{"compound": "Tl recoil in GaAs under −1% strain", "method": "VASP (LDA)", "threshold electron energy for displacement [keV]": 696, "vacancy–interstitial pair formation energy [eV]": 5.05, "barrier to recombination [eV]": 0.303, "relaxation volume of the defect pair [Å^3]": -4.79}